Simulation summary

Within r2SCAN+U, at the excited state's structure, Sr3PO4N in Cc is found to have an energy distance of the 5d state of divalent europium below the bottom of the conduction band of 0.81 eV.